First-principles data

formula & symmetry & system & method & remark & result \\
\hline
Ge (Fd-3m) with Sb on 0.781% of the Ge sites (3.4×10²⁰ cm⁻³) & - & periodic array of neutral dopants, at the undoped r2SCAN lattice, no spin-orbit coupling, conduction band edge taken at L & TASK on r2SCAN geometries & not checked against measurements & energy of the conduction valley at Γ relative to the band edge (undoped host) -0.077 eV; change on doping in the energy of the conduction valley at Γ relative to the band edge 0.014 eV; energy of the conduction valley at 0.81 of the way from Γ to X relative to the band edge (undoped host) 0.439 eV; change on doping in the energy of the conduction valley at 0.81 of the way from Γ to X relative to the band edge -0.013 eV \\
polar orthorhombic ZrO2 (No. 29) with 3.12% of the anions replaced by N and 1.56% of the O sites vacant to balance charge & - & (001) epilayer, biaxial strain ε∥ = 0%, cell contents Zr32O61N2 & DFT (LDA) & not checked against measurements & mean static permittivity (at fixed strain) 24.6; static permittivity normal to the film (at fixed strain) 26.4; mean optical permittivity 5.59; static permittivity along the long axis a (at fixed strain) 21.4; static permittivity along b (at fixed strain) 25.9; static permittivity along the polar axis c (at fixed strain) 26.4 \\
Hf2Co & Fd-3m & r2SCAN structure & LAK & - & ballistic conductance per area (across the (001) plane) 0.284 ×10¹⁵ S/m²; ballistic conductance per area (across the (110) plane) 0.307 ×10¹⁵ S/m²; ballistic conductance per area (across the (111) plane) 0.320 ×10¹⁵ S/m² \\
dried amorphous SiO2 substrate with exposed, strained silicon sites and 1.4 × 10¹⁴ free OH groups per cm² & - & I atom (in HfI4; bonded to Hf, and to Si of the surface) of reacted HfI4 (inserted into a surface Si-O bond), surface coverage 0.69 nm⁻² & r2SCAN+rVV10 & one small patch, and a learned potential made the glass; the surface is metastable, as it has a lower form; other products may be lower & bond length I-Hf 3.10 Å; bond length I-Si (to the surface) 2.50 Å; height above the adsorbate-free surface's top heavy atom 0.7 Å \\
wurtzite AlN & P63mc & Mg migration by the vacancy mechanism, path: the lowest for long-range travel within one plane, on Al's site, paired with a vacancy of Al, charge -4 & DFT-PBEsol & the pair may not be bound; a rival form or path lies close; not checked against measurements & lowest principal value of the saddle's elastic dipole less the ground state's orientation average (positive if it expands the crystal) -11.5 eV; middle principal value of the saddle's elastic dipole less the ground state's orientation average (positive if it expands the crystal) -0.4 eV; highest principal value of the saddle's elastic dipole less the ground state's orientation average (positive if it expands the crystal) 3.8 eV \\
underdense amorphous InGaZnO4 of density 5.24 g/cm³ & - & O atom (neighbours Ga at 1.85 Å (which has 4 O), Zn at 1.93 Å (4 O), In at 2.17 Å (6 O); 3.27 Å from the defect) at an O vacancy (charge 0; the missing O was bonded to 1 Ga and 2 Zn; nearest metals Ga at 1.6 Å, Zn at 1.7 Å, Zn at 2.1 Å, Zn at 2.9 Å and Ga at 3.0 Å) & DFT (r2SCAN) & such values missed their lab check; a learned potential made the glass; includes a lasting rearrangement of the glass & quadrupole coupling C_Q of ¹⁷O 4.26 MHz; field-gradient asymmetry η 0.39 \\
Ge & Fd-3m, cubic & Cl_i at the 30° Shockley partial, Burgers vector 1/6⟨112⟩, line along ⟨110⟩, glide plane (111), core structure: glide set, with its core atoms paired along the line, one defect per 16.1 Å of line & HSE06 on r2SCAN geometries & the same calculation in r2SCAN missed its lab check in Si; an electronic state is unsure & binding energy to the dislocation (positive if they attract, Fermi level 0.11 eV above the valence band) 1.73 eV; binding energy to the dislocation (positive if they attract, Fermi level 0.61 eV above the valence band) 2.73 eV \\
the aqueous cleavage of the Si-O bond of Si(OSiH3)F2-OSiH3 (a cluster model of SiO2) by HF & - & 4 further explicit waters, etchant at 1 mol/L, associative path & ωB97M-V/C-PCM//B3LYP-D4 & this method missed its lab check; the change with temperature is unreliable & log10 of the Eyring rate per bond in s⁻¹ (80 °C, 1 mol/L of etchant) 2.5 \\
amorphous In-Ga-Zn oxide (In:Ga:Zn = 3:1:1) & - & O atom (bonded to 3 In and 1 Ga; 3.45 Å from the defect) at an O vacancy (charge 0; the missing O was bonded to 2 In and 2 Zn; nearest metals In at 1.8 Å, Zn at 2.0 Å, Zn at 2.1 Å, In at 2.4 Å and Zn at 3.2 Å) & DFT (r2SCAN) & not checked against measurements; a learned potential made the glass; with the core hole its sign may differ & initial-state O 1s binding-energy shift (relative to its element's mean in the defect-free film) 0.00 eV; initial-state O 1s binding-energy shift (relative to the same atom without the defect) 0.14 eV \\
MoP & P-6m2, hexagonal & [0001](01-10) slip & LDA on r2SCAN geometries & not checked against measurements & unstable stacking fault energy (relaxed only along the normal) 2181 mJ/m² \\
reaction 3 Mo(N(CH3)2)4(g) + 1/2 Si2Cl6(g) → Mo3Si(s) + 12 CH3NCH2(g) + 9/2 H2(g) + 3 HCl(g) & - & - & CCSD(T) with measured sublimation enthalpies and rev-vdW-DF2's formation energy of the solid & - & reaction enthalpy at 298 K 6.67 eV \\
GaAs & F-43m & Zn on Ga's site at the Ga core of the 90° Shockley partial, Burgers vector 1/6⟨112⟩, line along ⟨110⟩, glide plane (111), core structure: glide set, with the double-period reconstruction, one defect per 16.0 Å of line & HSE06 on r2SCAN geometries & not checked against measurements; includes the potential of a charged line, which depends on the cell & transition level above the bulk valence band (+1/-1, at the core) 0.83 eV \\
(111) facet of Y2O3 in the bixbyite structure, hydroxylated to 3.1 bridging OH per nm² & - & surface O atom (bonded to 3 Y; 0.6 Å below the surface's top heavy atom; one of 9 alike) & PBEsol ΔSCF on r2SCAN+rVV10 geometries & its lab check passed, but had no case like this & core-level O 1s binding energy (from the vacuum level, calibrated to one measured line) 532.77 eV; core-level O 1s binding-energy shift (relative to the substrate's own line) -0.37 eV \\
non-crystalline In-Zn oxide of metal composition In:Zn = 1:3 & - & Zn atom (bonded to 4 O; 3.26 Å from the defect) at an O vacancy (charge 0; the missing O was bonded to 4 Zn; nearest metals Zn at 1.5 Å, Zn at 1.9 Å, Zn at 2.2 Å, Zn at 2.3 Å and Zn at 3.3 Å) & DFT (r2SCAN) & not checked against measurements; a learned potential made the glass; includes a lasting rearrangement of the glass; with the core hole its sign may differ & initial-state Zn 1s binding-energy shift (relative to its element's mean in the defect-free film) -0.33 eV; initial-state Zn 1s binding-energy shift (relative to the same atom without the defect) -0.03 eV \\
h-BN-like Al0.83Sc0.17N with 16.7% In substitution on the cation sublattice, layers constrained to be planar & - & zero stress, one Al32Sc8In8N48 special quasirandom structure (SQS) & r2SCAN+rVV10 & not checked against measurements & energy relative to the wurtzite phase 216.9 meV per formula unit \\
Si(001)-(2×1) with SB steps having rebonded edges and H passivation away from the reaction site & - & reaction P(SiH3)3(g) → P(SiH3)2* + SiH3* (dissociative adsorption) at two neighbouring rebonded atoms at a step's foot (bare Si and bare Si), 4.73 nm² surface cell & HSE06-D3(BJ)//r2SCAN+rVV10 & not checked against measurements & adsorption energy before reaction (negative if bound) -1.98 eV; reaction energy (from the separated reactants to the product) -3.27 eV \\
β-ZrF4(100) plus one ZrF4 formula unit & - & reaction Zr(CH3)4* → Zr(CH3)4(g) at the added Zr atom (originally bonded to 6 F), 1.54 nm² surface cell & rev-vdW-DF2//r2SCAN+rVV10 & not checked against measurements & desorption energy of the etch product 1.05 eV \\
WCl4(C2H4)⁻ + O dissociation channel of electron attachment to an isolated WOCl4(C2H4) molecule & - & - & PBE0-D3(BJ)//ωB97X-D3(BJ) & not checked against measurements & thermochemical threshold energy at 0 K 2.38 eV \\
IrAl & Pm-3m, cubic & isolated 0.42 nm thick (110) slab, number of atomic layers N = 2 & RPBE on rescaled r2SCAN geometries & not checked against measurements & excess energy over the bulk crystal (0 K) 0.799 eV/atom; excess energy per nominal surface area (0 K) 1.97 J/m² \\
interstitial H in non-crystalline Ga-Zn oxide of metal ratio Ga:Zn = 1:1 & - & model 2 (162 atoms/cell), Fermi level at EC, reservoir ½H2 & DFT (r2SCAN) & a learned potential made the glass; not checked against measurements; corrected for the glass's own relaxation & formation energy at the most stable site (charge +1) -0.64 eV \\
h-BN-like Al0.67Sc0.33N with 8.33% La substitution on the cation sublattice, layers constrained to be planar & - & epitaxially strained to the (0001) plane of the wurtzite phase at +2% biaxial strain, single Al28Sc16La4N48 SQS & HSE06 on r2SCAN+rVV10 geometries & this method missed its lab check & calculated band gap (counting any defect levels) 2.14 eV \\
bare Au(111) & - & ordered monolayer of the thiol C12H10S (R-SH → RS* + ½ H2, R = biphenyl-4-yl), 3.43 molecules per nm², 1 per cell & rev-vdW-DF2 & this kind of calculation missed its lab check; without the metal adatoms that real thiolates bind; such tilts were far too large; without the herringbone reconstruction & tilt of the tails from the surface normal 45 degrees \\
orthorhombic Hf0.5Zr0.5O2(100) film on an amorphous SiO2 substrate & - & Zr atom (bonded to 1 H at 1.97 Å and 7 O at 2.03 to 2.38 Å; bonded to the added H; 1.0 Å into the orthorhombic Hf0.5Zr0.5O2 from the interface) at interstitial H (charge -1; 1.1 Å into the orthorhombic Hf0.5Zr0.5O2 from the interface) in a stack & hybrid DFT (HSE06) & one small model of the interface; the alloy is an ordered stand-in & intrinsic-atomic-orbital (IAO) charge of Zr (ground state) 1.54 e \\
O vacancy with added F near the amorphous SiO2/amorphous InGaZnO4 interface & - & 1.3 Å deep in a-InGaZnO4, measured from interface 1 & HISS & one site in one model; shallow levels aren't counted & stable charge across the gap of amorphous InGaZnO4 1 e \\
ZrO2 (polar orthorhombic, No. 29) doped with Sc on 6.25% of cation sites and F on 3.12% of anion sites & - & stress-free, single Zr30Sc2O62F2 special quasirandom structure, collective polarization reversal through the Pbcm intermediate with oxygen crossing the cation planes & DFT (LDA) & the same calculation in r2SCAN+rVV10 missed its lab check; real films switch at far lower fields & intrinsic coercive field from the path's steepest slope (forward) 14.0 MV/cm; intrinsic coercive field from the path's steepest slope (backward) 14.0 MV/cm \\
monoclinic (P21/c) ZrO2 with Te on 3.12% of the cation sites & - & stress-free, one quasi-random Zr31TeO64 cell & r2SCAN+rVV10 & not checked against measurements & mean optical permittivity 4.95 \\
gas-phase reaction CoCp(cod) → Co(cod) + Cp & - & cod: 1,5-cyclooctadiene & PBE0-D3(BJ) & not checked against measurements & bond dissociation enthalpy at 298 K 365.8 kJ/mol; reaction entropy at 298 K and 1 bar 211 J/(mol K) \\
bare NiSi(010), in the setting Pnma, whose b is the shortest axis & - & O atom (bonded to 2 Si of the surface) of adsorbed atomic O, coverage 0.89 per nm² & r2SCAN ΔSCF on r2SCAN+rVV10 geometries & not checked against measurements; the thin slab distorts; the surface is metastable, as it has a lower form; a bond of the surface opens & core-level O 1s binding-energy shift (relative to O bonded to 2 H in gaseous H2O, after adding the adsorbate-free surface's work function) -4.77 eV; initial-state part of the O 1s shift (relative to O bonded to 2 H in gaseous H2O, after adding the adsorbate-free surface's work function) 0.52 eV; final-state (screening) part of the O 1s shift (relative to O bonded to 2 H in gaseous H2O, after adding the adsorbate-free surface's work function) -5.29 eV \\
gaseous SnMe3(NH2) & - & name: amidotrimethyltin & binary-encounter-Bethe (BEB) theory on Hartree-Fock orbitals with an ωB97M-V threshold & not checked against measurements & total electron-impact ionization cross section at 70 eV 15.4 Å²; total electron-impact ionization cross section at 100 eV 14.8 Å²; total electron-impact ionization cross section at 200 eV 11.5 Å²; total electron-impact ionization cross section at 500 eV 6.65 Å²; total electron-impact ionization cross section at 1000 eV 4.00 Å² \\
decomposition step of surface-bound cyclic C(CHCH)CHCHCHCH to cyclic C(CCH)CHCHCHCH plus adsorbed H on Al/Co-terminated CoAl(110) & - & - & optB88-vdW//rev-vdW-DF2 & not checked against measurements & reaction energy (each species adsorbed separately) -0.25 eV \\
a-In–Ga–Zn–O with cation ratio In:Ga:Zn = 3:1:2 & - & In atom (neighbours O at 2.09, 2.09, 2.10 and 2.19 Å; nearest metal In at 2.98 Å; 2.17 Å from the defect) at an O vacancy (charge +1; the missing O was bonded to 3 In and 1 Ga; nearest metals In at 2.0 Å, In at 2.2 Å, In at 2.3 Å, Ga at 2.9 Å and Zn at 3.2 Å) & HSE06 on r2SCAN geometries & a learned potential made the glass; this form is never the stable one in HSE06 & net s spin on the atom (in its PAW sphere) 0.039 electrons; net p spin on the atom (in its PAW sphere) 0.042 electrons; net d spin on the atom (in its PAW sphere) 0.015 electrons \\
NaCl-type ZnO & - & stress-free, space group Fm-3m, pseudocubic axes a ≤ b ≤ c, single domain at 0 K and fixed strain & r2SCAN+rVV10 with PBEsol's Born charges and ε∞ & not checked against measurements & permittivity between fields of ±1 MV/cm (along c) 22.0; polarization induced by 1 MV/cm (along c) 1.86 μC/cm²; energy density stored at 1 MV/cm (along c) 0.92 J/cm³ \\